DFT results

optB88-vdW run on L10 MnPd (remark: not the ground state) finished: density of states within about 0.2 eV of the Fermi energy = 0.566 states/eV per atom, spin polarisation near the Fermi level = -55.58 %, largest on-site spin moment = 3.883 μB; vs measured: MnPd (CuAuI type, P4/mmm): ordered moment 4.4 μB (for Mn, 298 K, neutron diffraction)
MS-B86bl run on P2Sb2TaTi3 (space group #156) finished: density of states within about 0.2 eV of the Fermi energy = 0.403 states/eV per atom
HSE12s run on TiAgNiAl (space group F-43m), on the lattice of TiRhNiAl finished: density of states within about 0.2 eV of the Fermi energy = 0.364 states/eV per atom, spin polarisation near the Fermi level = -18.24 %, largest on-site spin moment = 0.244 μB
N12-SX run on HfSe3TeZr (space group #156), -2.25% axial strain in the [1-100] direction finished: density of states within about 0.2 eV of the Fermi energy = 0.112 states/eV per atom
TM run on YCu4Zn2 (space group I4/mmm) finished: density of states within about 0.2 eV of the Fermi energy = 0.477 states/eV per atom
r2SCAN+SOC run on HfNSc2 (space group #71) finished: density of states within about 0.2 eV of the Fermi energy = 0.739 states/eV per atom, average Fermi velocity = 2.761 10⁵ m/s
DFT-LDA run on AlBNP (space group #25), +1.2% axial strain in the [001] direction finished: density of states within about 0.2 eV of the Fermi energy = 0.170 states/eV per atom, average Fermi velocity = 8.374 10⁵ m/s, elastic strain energy = 1.040 meV/atom, uniaxial stress (tension positive) = 2.463 GPa
GGA-PBEsol run on CaAuZn2Ge (space group I4mm) finished: density of states within about 0.2 eV of the Fermi energy = 0.333 states/eV per atom, polycrystalline shear modulus in the Voigt-Reuss-Hill approximation = 29.57 GPa, modulus of elasticity (Hill average) = 78.89 GPa, single-crystal elastic constant C11 = 122.2 GPa, single-crystal elastic constant C12 = 35.13 GPa, single-crystal elastic constant C13 = 69.50 GPa
GGA-PBEsol run on L12 Au3Cu, uniaxial [111] strain of -4.5%, laterally clamped (remark: doubtful) finished: density of states within about 0.2 eV of the Fermi energy = 0.275 states/eV per atom, average Fermi velocity = 8.900 10⁵ m/s
HSE run on NbRh2Zn (space group P4/mmm), on the lattice of MoRh2Zn finished: density of states within about 0.2 eV of the Fermi energy = 0.567 states/eV per atom, average Fermi velocity = 6.752 10⁵ m/s
WC run on In3La3Rh2 (space group #189), in the unit cell of Sc3Rh2In3 finished: density of states within about 0.2 eV of the Fermi energy = 0.726 states/eV per atom
OFR2 run on BaGa2Pt3 (space group #191) (remark: doubtful) finished: density of states within about 0.2 eV of the Fermi energy = 0.272 states/eV per atom
r2SCAN-L run on CoSiTi (space group #186) finished: density of states within about 0.2 eV of the Fermi energy = 0.888 states/eV per atom
mBEEF run on CMn2 (space group #164), in the unit cell of CV2 finished: density of states within about 0.2 eV of the Fermi energy = 0.643 states/eV per atom, average Fermi velocity = 3.164 10⁵ m/s, spin polarisation near the Fermi level = -43.35 %, largest on-site spin moment = 2.892 μB
r2SCAN+rVV10 run on 2H-Au finished: density of states within about 0.2 eV of the Fermi energy = 0.278 states/eV per atom
PBEsol+SOC run on Ba2O6RuZn (space group #225) (remark: not the ground state) finished: density of states within about 0.2 eV of the Fermi energy = 0.522 states/eV per atom, largest on-site spin moment = 1.180 μB, maximum absolute local orbital moment = 0.058 μB